Computed values

| Compound | Case | Theory | Remark | Result |
|---|---|---|---|---|
| amorphous Ta2O5 with 4.7×10¹⁴ OH/cm² | reaction O-H* + ZrCp(NMe2)3 → O-Zr(C5H5)(NMe2)2* + HNMe2 (first ligand exchange), 1.27 nm² cell | r²SCAN+rVV10 | one patch of a glass that a learned potential made | product-state bond length of the newly formed Zr–O bond 2.05 Å |
| amorphous SiO2 with 4.1 OH per 100 Å² of surface | reaction O-H* + ZrCp(NMe2)3 → O-Zr(NMe2)3* + CpH (ZrCp(NMe2)3 = (cyclopentadienyl)tris(dimethylamido)zirconium), 1.45 nm² cell | r²SCAN+rVV10 | includes a surface proton's move; one patch of a glass that a learned potential made; the slab has a lower form | bond distance of the new Zr-O bond in the final state 2.44 Å |
| hydroxylated m-ZrO2(-111), bridging OH coverage 4.5 nm⁻² | reaction OH* + BuPO3H2 → O2P(OH)Bu* + H2O (BuPO3H2 = butylphosphonic acid), 1.33 nm² cell | r²SCAN+rVV10 | - | bond distance of the new Zr-O bond in the final state 2.15 Å |